First-principles data

DD-r2SCAN gives vanadium replacing Si paired with a Si monovacancy in 4H-SiC (on a hexagonal Si lattice site and a quasi-cubic Si lattice site, respectively, total spin moment 2 μB in the -1 charge state and 1 μB in the -2 charge state) (remark: the spin is unsure) a (-/2-) charge transition level above the VBM of 2.47 eV and a (-/2-) charge transition level below the CBM of 1.03 eV.

r2SCAN gives an O vacancy near the interface of amorphous HfO2 on amorphous Al2O3 (0.9 Å into the amorphous HfO2 from interface 1, at a site bonded to 1 Al + 2 Hf, Fermi level at the VBM of amorphous HfO2, against O2 molecules) (remark: one site in one model; not checked against measurements) a defect formation energy E_f for q = 0 of 6.66 eV.

ωB97M-V/SMD//B3LYP-D4 with no outer waters gives [Au(SO4)2(H2O)2]- (solvent: water) (square planar, singlet, ligand bound by 2 sulfuryl O; ligand, in any protonation state: sulfate) a highest occupied MO energy of -10.445 eV, an E_LUMO (possibly a diffuse state) of -1.982 eV, a gas-to-solution transfer energy (continuum solvent model) of -382.8 kJ/mol and a μ (center-of-mass origin) of 20.71 D.

PBE0-D3(BJ)/SMD//B3LYP-D4 gives the aqueous cleavage of the Ga-O bond of Ga(OH)2(H2O)-OSi(OH)3 (a cluster model of a silicate of Ga) by H3PO4 (3 further explicit waters, etchant at 1 mol/L, a path on which the metal first binds the new group) (remark: this method missed its lab check; the change with temperature is unreliable; the metal has fewer neighbors than in many solids, so may react far more easily than its film; the metal may hold too few waters; ωB97M-V's barriers on metals are below measured ones; forms with a further bridge, which can be much lower, were left out) a per-bond log10 TST rate (rate in s⁻¹) for 1 M etchant at T = 80 °C of 9.5 and a per-bond log10 TST rate (rate in s⁻¹) for 1 M etchant at T = 160 °C of 9.4.

r2SCAN ΔSCF on r2SCAN+rVV10 geometries gives an F atom (in F4Mo; bonded to Mo, and to Ga of the surface) of the adsorbed product of the step O-H* + O-MoF5* → (O)2MoF4* + HF (earlier: MoF6 binds at O-H and loses F as HF) on non-crystalline InGaZnO4 carrying 6.9 OH per nm² of surface (adsorbed at an areal density of 0.86/nm²) (remark: not checked against measurements; one small patch, and a learned potential made the glass; the surface is metastable, as it has a lower form; the product may have lower forms) a F 1s XPS chemical shift referenced to the F atom bonded to Mo in the free MoF6 molecule of -2.80 eV, a F 1s CLS in the initial-state approximation, relative to F bonded to Mo in isolated MoF6 molecules of -1.98 eV and a F 1s BE shift due to final-state effects, referenced to F bound to Mo in MoF6 vapor of -0.82 eV.

PBEsol at r2SCAN's lattice predicts that O on C's site next to Sn on C's site in C (space group Fd-3m) (charge +1, Cs symmetry, atom: the defect's O, with 2 C and 1 Sn as neighbours) has an Einstein wavenumber ν̃_E in the stiffest direction with the remaining atoms held fixed of 872 cm⁻¹.

one-shot HSE06 on r2SCAN+rVV10 orbitals and geometries predicts that an isolated slab of 6 cation layers cleaved from bulk Fm-3m fluorite CeO2 parallel to (100) (O adatoms bound as peroxide, 1 per 29 Å² on each surface) (remark: not checked against measurements; one-shot gaps come out too wide in this compound; the k-mesh can miss a band edge) has an E_vac − E_CBM(bulk) averaged over both faces of 3.98 eV.

PBEsol predicts that 5-atom Sn cluster on the Pt(111) surface (unreacted on the surface) (remark: the same calculation in r2SCAN+rVV10 missed its lab check) has an energy difference between heaped or upright and flat-lying structures (former minus latter) of 2.20 eV.

r2SCAN on HSE06 geometries predicts that the Ca-Fe pair (Ca_{Ga}–Fe_{Ga}) in monoclinic Ga2O3 (charge +1, spin 3/2, on the Ga site with 6 O at a mean 2.00 Å and the Ga site with 6 O at a mean 2.00 Å, about C1 symmetry, nucleus: Ca with 6 O at 2.14 to 2.35 Å, part of the defect, 3.13 Å from the atom with the most spin) (remark: the ground state is unsure) has an eQV_zz/h for ⁴³Ca of -4.24 MHz and a local spin population from Voronoi analysis of 0.004 electrons.

r2SCAN+rVV10 on rescaled rev-vdW-DF2 geometries gives a single Ag_Ti substitutional defect in the first atomic layer of C54-TiSi2(131) with mixed Si/Ti termination (cell edges a₀ < b₀ < c₀) (remark: the same calculation in rev-vdW-DF2 missed its lab check on pure metals) a substitution energy E_sub (Ag on the Ti site, elemental solid reference states) of 1.19 eV and an energy change on moving the impurity to this site from an equivalent site 4.6 Å below the surface of -2.09 eV.

r2SCAN predicts that the Ta interstitial (Ta_{i}) in β-Si3N4 (space group P6_3/m, hexagonal) (N↑ − N↓ equivalent to 2 μB at q = +1 and 1 μB at q = 0) (remark: such values missed their lab check) has a luminescence band width at 0 K for capture of an electron by the defect with charge +1 of 0.50 eV and a PL band width W(0 K) for hole capture by the 0 state of 0.54 eV.

RPBE//r2SCAN+rVV10 gives the reaction O-H* + SiMeCl3 → O-SiMeCl2* + HCl (first ligand exchange) on hydroxylated α-phase Al2O3(0001) at 15.3 bridging OH per nm² (cell area 1.37 nm²) (remark: r2SCAN+rVV10 missed its lab check on barriers) a largest minimum-to-saddle energy rise of 1.50 eV, a transition state energy E_TS referenced to the non-interacting reactants of 1.67 eV and an overall energy barrier including desorption (largest rise from any state to a subsequent one) of 1.67 eV.

HSE06 predicts that a near-interface V_Si under pseudomorphic Ge on the (001) face of Si (7.5 Å into the Si from interface 1, at a site bonded to 4 Si, Fermi level at the VBM of Ge, against Si) (remark: one site in one model; not checked against measurements) has a defect formation energy E_f for q = 0 of 4.15 eV, a defect formation energy E_f for q = -1 of 3.94 eV and a defect formation energy E_f for q = -2 of 3.83 eV.

r2SCAN on r2SCAN+rVV10 geometries predicts that an N atom (bonded to 2 C and Ta, and to Mo of the surface; one of 2 alike) of intact adsorbed Ta(NtBu)(NEt2)3 on pristine Mo(110) (adsorbed at an areal density of 0.65/nm²) has a N Bader charge (ground state) of -1.22 e, a Bader charge of N with the core hole (hole charge included) of -1.19 e and an adsorbate Bader electron gain in the core-hole state (overstates charge transfer) of 0.69.

LAK on r2SCAN geometries predicts that an O atom (of a hydroxyl; neighbours Zn at 1.96 Å (which has 4 O), Ga at 2.11 Å (5 O), Zn at 2.27 Å (5 O); H at 0.974 Å; 0.97 Å from the defect) at interstitial H (charge -1; as a hydroxyl; nearest metals Zn at 2.4 Å, Zn at 2.5 Å, Ga at 2.6 Å, Ga at 2.8 Å and Zn at 3.0 Å) in amorphous Ga-Zn-O with Ga:Zn = 1:1 (remark: such values missed their lab check; a learned potential made the glass; metals trap two of the electrons; includes a lasting rearrangement of the glass) has a NQCC C_Q for ¹⁷O of -6.14 MHz and an asymmetry parameter of the nuclear quadrupole interaction of 0.17.

PBEsol on r2SCAN+rVV10 geometries gives a free-standing (010) slab of polar orthorhombic (Pca21) Hf0.5Zr0.5O2 with 6 cation layers (polar axis c, Hf and Zr in alternate planes, 2×1 cell, bare, doped with 2 Y for Hf and 1 O vacancy per 53 Å² cell, dopants in the second cation layer) (remark: not checked against measurements; includes a move of the O vacancy to the surface) a doping reaction energy (reactant: bixbyite Y2O3, by-product: monoclinic HfO2) of -0.064 eV per Y and a doping-induced shift of the dopant-side vacuum level relative to the far-side vacuum level of -0.83 eV.

r2SCAN+rVV10 predicts that an F atom (bonded to W, and to 2 Hf of the surface; one of 2 alike) of intact adsorbed WF6 on bare m-HfO2(001) surface (adsorbed at an areal density of 0.95/nm²) (remark: the surface is metastable, as it has a lower form; at best metastable, as a reacted form is lower; a bond of the surface opens) has a F-W bond distance of 2.12 Å, a smallest r(F–Hf) to a substrate atom of 2.36 Å, a distance from F to the farthest surface Hf atom bonded to it of 2.37 Å and a height above the topmost non-hydrogen atom of the adsorbate-free surface of 0.5 Å.

r2SCAN-D4/SMD//B3LYP-D4 with no outer waters gives the aqueous conversion of [Hf(C5HF6O2)(OH)3(H2O)] (distorted octahedral, singlet, ligand bound by 2 carbonyl O) to [Hf(C5HF6O2)(OH)3(H2O)2] (capped octahedral, singlet, ligand bound by 2 carbonyl O) (balanced by liquid water; ligand, in any protonation state: hexafluoroacetylacetonate) (remark: not checked against measurements) a standard Gibbs free energy change at 25 °C of 13.3 kJ/mol.

r2SCAN+rVV10 on r2SCAN geometries predicts that cleavage along the (0001) plane of Al3Ir (space group P6_3/mmc, hexagonal) (Na3As type structure, separation across a 1.24 Å gap, Al/Al terminations) (remark: not checked against measurements; r2SCAN probably overstates the clean faces' magnetism) has an unrelaxed cleavage energy (total for both faces) of 3.60 J m-2 and a σ_max of the rigid traction–separation curve (estimated at the r²SCAN peak position) of 24.8 GPa.

r2SCAN+rVV10 + harmonic transition-state theory on rescaled r2SCAN geometries and vibrations predicts that interstitial He diffusion in IrSi (space group Pnma, orthorhombic) (kick-out path with He replacing Si, parallel to [001], the direction of lowest diffusivity) (remark: not checked against measurements; the barrier within one plane is at rougher settings; one hop wasn't confirmed by a DFT saddle, so a barrier may be higher; most of the impurity would be trapped at vacancies, so a measured diffusivity would be lower) has a common logarithm of the diffusion constant in m² s⁻¹ at 100 °C of -27.1, a common logarithm of the diffusion constant in m² s⁻¹ at 400 °C of -17.3, a common logarithm of the diffusion constant in m² s⁻¹ at 800 °C of -12.8, an Arrhenius activation energy E_a of diffusion at 400 °C of 1.63 eV and a log₁₀[D₀/(m² s⁻¹)] at 400 °C of -5.1.

LAK on r2SCAN geometries gives an O atom (bonded to 4 Ga; 3.93 Å from the defect) at interstitial H (charge -1; as a hydroxyl; nearest metals Ga at 2.2 Å, Ga at 2.4 Å, In at 2.7 Å, In at 3.0 Å and Ga at 3.2 Å) in amorphous In-Ga-O with In:Ga = 1:5 (remark: such values missed their lab check; a learned potential made the glass; metals trap two of the electrons, and in HSE06 such forms are almost never as stable as charge +1; includes a lasting rearrangement of the glass) a NQCC C_Q for ¹⁷O of 2.55 MHz.

r2SCAN gives an O atom (bonded to 1 In, 2 Ga and 1 Zn; 3.90 Å from the defect) at interstitial H (charge -1; as H on metal; nearest metals Zn at 1.7 Å, Zn at 2.0 Å, In at 2.4 Å, In at 2.8 Å and Ga at 3.6 Å) in amorphous In-Ga-Zn oxide (In:Ga:Zn = 2:3:1) (remark: not checked against measurements; a learned potential made the glass; usually not the lowest form at this charge; includes a lasting rearrangement of the glass; without the cell's charged background, about 0.2 eV higher per unit of positive charge; with the core hole its sign may differ) an initial-state O 1s core-level shift (CLS) from the mean O binding energy in the defect-free film of 0.02 eV and an initial-state contribution to the O 1s binding energy shift, referenced to the same atom with no defect present of 0.01 eV.

r2SCAN gives substitutional Re on the Si site at a perfect 60° dislocation in Si (space group Fd-3m, cubic) (Burgers vector 1/2⟨110⟩, line along ⟨110⟩, glide plane (111), core structure: glide set, with a 5/7 ring and its core atoms paired along the line, one defect per 15.4 Å of line) (remark: this method missed its lab check) a dislocation binding energy for a Fermi level 0.21 eV above the valence band maximum, positive if attractive of 1.04 eV and a dislocation binding energy for a Fermi level 0.34 eV above the valence band maximum, positive if attractive of 0.91 eV.

PBE0-D3(BJ)/SMD//B3LYP-D4 predicts that the aqueous cleavage of the Si-O bond of SiF-O at a corner of the cube Si8O12, whose other corners bear H (a cluster model of SiO2) by water (helped by H3PO4) (3 added explicit waters, c(etchant) = 1 mol/L, along the associative path) (remark: this method missed its lab check) has a Gibbs free energy of association of the separated reactants into the reactant complex at 25 °C of 23.3 kJ/mol, a relative Gibbs energy of TS1 (Si-O bond forming and H transfer, 25 °C, separated reactants taken as zero) of 71.5 kJ/mol, a ΔG(INT) vs. separated reactants (adduct, 25 °C) of 68.1 kJ/mol, a free energy of the second transition state (Si–O bond breaking and 2 hydrogen transfers) with respect to the isolated reactants at 25 °C of 69.6 kJ/mol and a product-complex free energy at 25 °C, referenced to the free reactants of 17.0 kJ/mol.